compound	functional	remark	result
Na0.5K0.5TaO3/SrHfO3 interface on KTaO3(001)	a dielectric-dependent hybrid+SOC	this method failed a lab check: barrier for electrons	conduction-band offset (SrHfO3 minus Na0.5K0.5TaO3) 2.23 eV
In0.9375Al0.0625As0.875Sb0.125/In0.6875Al0.0625Ga0.25As interface on GaSb(001)	HSE06+SOC	-	conduction-band offset (In0.6875Al0.0625Ga0.25As minus In0.9375Al0.0625As0.875Sb0.125) 0.00643 eV; valence-band offset (In0.9375Al0.0625As0.875Sb0.125 minus In0.6875Al0.0625Ga0.25As) 0.0365 eV; computed E_g(In0.9375Al0.0625As0.875Sb0.125) 0.250 eV; computed E_g(In0.6875Al0.0625Ga0.25As) 0.293 eV
GaAs/In0.4375Al0.25Ga0.3125As0.4375P0.5625 interface on GaAs(001)	HSE06+SOC	-	conduction-band offset (In0.4375Al0.25Ga0.3125As0.4375P0.5625 minus GaAs) 0.149 eV; valence-band offset (GaAs minus In0.4375Al0.25Ga0.3125As0.4375P0.5625) 0.308 eV; computed E_g(GaAs) 1.30 eV; computed E_g(In0.4375Al0.25Ga0.3125As0.4375P0.5625) 1.76 eV
Cd0.875Zn0.125Se/Cd0.9375Zn0.0625Se interface on Zn0.25Cd0.75Se(001)	HSE06+SOC	-	conduction-band offset (Cd0.9375Zn0.0625Se minus Cd0.875Zn0.125Se) -0.0407 eV; valence-band offset (Cd0.875Zn0.125Se minus Cd0.9375Zn0.0625Se) -0.00434 eV; computed E_g(Cd0.875Zn0.125Se) 1.44 eV; computed E_g(Cd0.9375Zn0.0625Se) 1.39 eV